Simulation summary

Task: estimate the r2SCAN+rVV10 with HSE06 band edges result for In(101) on YTaO4(−111) (M′-fergusonite structure).
Answer: Schottky barrier Φn 1.52 eV

Task: estimate the r2SCAN with HSE06 band edges result for the VPt/Si(001) interface (remark: this method failed its lab check).
Answer: Schottky barrier Φn 0.44 eV and Schottky barrier Φp 0.68 eV

Q: What does r2SCAN+rVV10 with HSE06 band edges give for a ScAl₃(100) (Pm-3m)/Mg₂NF(001) (I4₁/amd) stack (remark: this method failed a lab check: a barrier's change between two metals on one substrate)?
A: The Schottky barrier Φn is 1.12 eV and the Schottky barrier Φp is 2.56 eV.

Task: estimate the r2SCAN result for Ge impurity on the Si site at the interface between C54-phase TiSi₂(111) and Si(001) (2D concentration of 1.12×10¹⁴ atoms per cm²) (remark: an idealized interface; this method failed its lab check).
Answer: ΦBn 0.33 eV and hole Schottky barrier height 0.45 eV

Task: estimate the r2SCAN with HSE06 band edges result for the NiAs/InAs(110) interface (remark: this method failed a lab check: a barrier's change between two contacts on one III–V crystal; this method failed a lab check: a barrier's change between two nitrides or other such compounds on Si or Ge).
Answer: Schottky barrier Φn -0.42 eV and Schottky barrier Φp 0.67 eV

Task: estimate the r2SCAN with HSE06 band edges result for the IrSn/BeTe(001) interface (remark: this method failed its lab check).
Answer: Schottky barrier Φn 1.77 eV and Schottky barrier Φp 0.64 eV

Task: estimate the r2SCAN with HSE06 band edges result for the CoSi₂/Ge(111) interface.
Answer: Schottky barrier Φn 0.71 eV and Schottky barrier Φp -0.05 eV

Task: estimate the r2SCAN with HSE06 band edges result for Mg2Y on GaN(0001) (remark: this method failed its lab check).
Answer: Schottky barrier Φn -0.52 eV and Schottky barrier Φp 3.67 eV

Task: estimate the r2SCAN with HSE06 band edges result for MgIr2 on ZnO(0001) (remark: this method failed its lab check).
Answer: Schottky barrier Φn -1.27 eV and Schottky barrier Φp 3.77 eV

Task: estimate the r2SCAN with HSE06 band edges result for the YB₂/diamond(001) interface (remark: this method failed its lab check).
Answer: Schottky barrier Φn 3.78 eV and Schottky barrier Φp 1.51 eV

Task: estimate the r2SCAN with hybrid band edges result for an InAlAs₂ channel with an a-Al₂O₃ dielectric (remark: a learned potential made the glass; this method failed its lab check).
Answer: band offset CBM(insulator) − CBM(semiconductor) 1.977 eV and band offset VBM(semiconductor) − VBM(insulator) 3.912 eV

Q: What does r2SCAN with HSE06 band edges give for TiAl on CdZnTe2(110) (remark: this method failed a lab check: a barrier's change between two contacts on one III–V crystal; this method failed a lab check: a barrier's change between two nitrides or other such compounds on Si or Ge)?
A: The Schottky barrier Φn is 0.45 eV and the Schottky barrier Φp is 1.02 eV.